SnSSe, two-dimensional (2D) nanosheet by HSE03 → calculated VBM–CBM gap 1.48 eV
cubic Si5Ge3 (No. 215), -0.75% [110] uniaxial strain by r²SCANh → calculated VBM–CBM gap 1.06 eV
tetragonal sodium iodide (No. 141) by HSE06@PBE → calculated VBM–CBM gap 3.49 eV; vs expt.: NaI (phase not stated): band gap 5.9 eV (Tl-activated phosphor host)
tetragonal Ca6N2PSb (No. 123) by GLLB-SC → calculated VBM–CBM gap 1.95 eV
cubic lanthanum aluminum oxide (No. 221), under 3 GPa pressure by GW (G₀W₀@PBE) → calculated VBM–CBM gap 4.85 eV; vs expt.: LaAlO3 (perovskite) at ambient pressure: band gap 5.6 eV (d-state bandgap)
rhombohedral YSc2AlN4 (No. 160) by HSE06+D3(BJ) → calculated VBM–CBM gap 1.22 eV
trigonal ScGe2SbTe5 (No. 156) by LDA → calculated VBM–CBM gap 0.47 eV
ZrPt2NiGe4 (Pm), -1% uniaxial strain along [010] by PBEsol → calculated VBM–CBM gap 0.00 eV
rhombohedral lanthanum yttrium oxide (No. 161) by HSE06 → calculated VBM–CBM gap 5.79 eV
Ga3PSb2 (C222) by r²SCAN+rVV10 → calculated VBM–CBM gap 0.30 eV
CdMnCl4, two-dimensional (2D) nanosheet, uniaxial strain εyy = +1%, y in-plane and ⊥ shortest lattice vector by HSE06 → calculated VBM–CBM gap 4.63 eV
trigonal Na2LiClBr2 (No. 156), (0001) biaxial strain, ε∥ = -3%, ε⊥ = 0 by GLLB-SC → calculated VBM–CBM gap 7.95 eV
WTiN (Pmn21), on the lattice of ZrTiN by LDA → calculated VBM–CBM gap 0.00 eV
polar orthorhombic zirconium oxide by PBE → calculated VBM–CBM gap 3.84 eV; vs expt.: ZrO2 (phase not stated): band gap 5.8 eV
trigonal In2Ga5AlP8 (No. 156), +3% strain along [1-100], no Poisson relaxation by PBEsol → calculated VBM–CBM gap 0.44 eV
hexagonal WMo3N4 (No. 186), (0001) biaxial strain, ε∥ = +2%, ε⊥ = 0 by r2SCAN → calculated VBM–CBM gap 0.00 eV